First-principles data

At the SevenNet-0 (machine-learned potential) level, LiCuN [Pmn2$_1$] (remark: doubtful: it relaxed to a cell whose proportions differ from the given one's by over 8%) shows a lowest optical phonon at the zone centre (negative if imaginary) of 99.06 cm⁻¹.
At the rigid-ion Morse (force field) level, SrZn$_2$O$_3$ [Immm] shows a lowest optical phonon at the zone centre (negative if imaginary) of 99.02 cm⁻¹.
According to PET-OMat-S (machine-learned potential), YbCu2 [Fd-3m] has a lowest optical phonon at the zone centre (negative if imaginary) of 95.31 cm⁻¹.
At the PET-MAD-S 1.6 (machine-learned potential) level, W$_4$Nb$_5$ [P-3m1] shows a lowest optical phonon at the zone centre (negative if imaginary) of 79.94 cm⁻¹.
At the PET-OMat-S (machine-learned potential) level, Cu2GeAs2 [I-42d] shows a lowest optical phonon at the zone centre (negative if imaginary) of -87.93 cm⁻¹.
According to PBEsol, Li2SiF6 [P321] has a lowest optical phonon at the zone centre (negative if imaginary) of 87.52 cm⁻¹, a mean electronic relative permittivity of 1.996, a long-wavelength refractive index (mean over directions) of 1.413 and a birefringence (extraordinary less ordinary index) of -0.008.
According to MACE-MPA-0 (machine-learned potential), BaMn2PSb [I4mm] has a lowest optical phonon at the zone centre (negative if imaginary) of 92.13 cm⁻¹.
According to HSE06, Pb3Sn2HgTe6 [C2/m] has a lowest optical phonon at the zone centre (negative if imaginary) of -29.90 cm⁻¹.
According to PET-OMat-S (machine-learned potential), PdNi$_2$Ge$_4$ [R-3m] has a lowest optical phonon at the zone centre (negative if imaginary) of 86.53 cm⁻¹.
At the rev-vdW-DF2 level, CdSiS [P3m1] shows a lowest optical phonon at the zone centre (negative if imaginary) of 18.75 cm⁻¹.
According to GFN1-xTB (tight binding), ordered AlP$_{0.5}$As$_{0.5}$ [P-3m1] has a lowest optical phonon at the zone centre (negative if imaginary) of 36.59 cm⁻¹.
At the PBEsol level, ordered In$_{0.5}$Al$_{0.5}$Sb [R3m] ((0001) biaxial strain, ε = -2%) shows a lowest optical phonon at the zone centre (negative if imaginary) of 35.61 cm⁻¹.